Calculated properties

| crystal | space group | measured | functional | result |
|---|---|---|---|---|
| antiperovskite HgMn3N | - | - | r²SCAN | maximum on-site magnetic moment 3.42 μB; Js 0.61 T; magnitude of the spin polarisation of the Fermi-level density of states 32 %; E(lowest non-FM order) − E(FM) -29 meV per magnetic atom |
| NaGeP | P63mc | - | r²SCAN | formation energy per atom -0.4 eV/atom |
| rhombohedral PbRbF3 | R3c, rhombohedral | - | HSE06 | calculated Eg^dir 5.69 eV |
| tetragonal TiLiO2 | I41/amd, tetragonal | - | HSE06 | calculated E_gap 0.8 eV |
| tetragonal SnInPd4Gd2 | P4/mmm, tetragonal | - | PBE | ρ 10.07 g/cm3; E_compound − E_competing phases 25 meV atom⁻¹; cohesive energy 4.26 eV/atom; DOS at the Fermi level 0.56 per eV per atom |
| tetragonal SnSrTl2Te4 | I-42m, tetragonal | - | HSE06 | magnetization M 0.0 Bohr magnetons per atom |
| cubic KF | Pm-3m, cubic | KF (Fm-3m): band gap 10.9 eV | r²SCAN | calculated E_gap 7.7 eV |
| hexagonal CrLiB4 | P6/mmm, hexagonal | - | r²SCAN | shear modulus 123 GPa; Young's modulus (Y) 287 GPa |
| tetragonal AuLiF4 | I4/mcm, tetragonal | - | r²SCAN | ρ 6.32 g/cm3; E_compound − E_competing phases 50 meV atom⁻¹; cohesive energy 3.29 eV/atom |
| orthorhombic BaP2N4 | Imm2, orthorhombic | - | PBEsol ΔSCF estimate, scaled to measurement | estimated lowest 4f→5d absorption energy of Ce³⁺ 3.68 eV |
| AgF3 | R-3c | - | r2SCANh | volume 14 Å^3/atom |
| cubic TiCrLaBaO6 | F-43m, cubic | - | r2SCAN+U | transport spin polarization for the optimal current direction 0.0 %; maximum altermagnetic splitting ΔE_max 0.00 eV; average AM spin splitting 0.000 eV |
| elpasolite LuKRb2F6 | Fm-3m, cubic | - | r²SCAN | volume 20 Å^3/atom |
| orthorhombic TmNaF4 | Cmcm, orthorhombic | - | r²SCAN | ρ 6.14 g/cm3; E_compound − E_competing phases 59 meV atom⁻¹ |
| trigonal SBr2 | P31, trigonal | - | r2SCAN+D4 | formation energy per atom 0.1 eV/atom |
| KI3 | P4/mmm | - | HSE06 | calculated E_gap 1.5 eV |